Calculations on ZrN (space group #194) (+0.8% biaxial strain in the (0001) plane) with GGA-PBEsol (remark: doubtful) yield a mean Fermi speed of 4.706 10⁵ m/s.

Calculations on L1₁-ordered PtCu with r²SCAN yield a mean Fermi speed of 8.071 10⁵ m/s.